* interstitial S in the Ru(10-10) subsurface, S coverage of 1.4 atoms/nm², most favorable site 2.15 to 4.3 Å beneath the surface: rev-vdW-DF2 (remark: metastable, as a structure with a displaced host atom lies lower) S vibrational frequency (lowest of three modes, frozen lattice) 383 cm-1, ν_mid(S) (middle of 3 modes, fixed host) 481 cm-1, S vibrational frequency (highest of three modes, frozen lattice) 511 cm-1
* S absorbed interstitially just under the Si-terminated NbSi2(10-12) surface, S coverage of 1.0 atoms/nm², most favorable site 2.15 to 4.3 Å beneath the surface: rev-vdW-DF2 (remark: metastable, as a structure with a displaced host atom lies over 1 eV lower) S vibrational frequency (lowest of three modes, frozen lattice) 238 cm-1, ν_mid(S) (middle of 3 modes, fixed host) 284 cm-1, S vibrational frequency (highest of three modes, frozen lattice) 297 cm-1